1. reaction CoCp(CO)2* → CoCp(CO)* + CO* on Co(0001): rev-vdW-DF2 stretched Co-C bond length in the TS geometry (bond breaking) 2.24 angstrom, TS imaginary mode frequency with a frozen slab (absolute value) 87 1/cm, net Bader charge of the adsorbate at the transition state -0.87 e, ZPVE correction to the forward barrier height -0.03 eV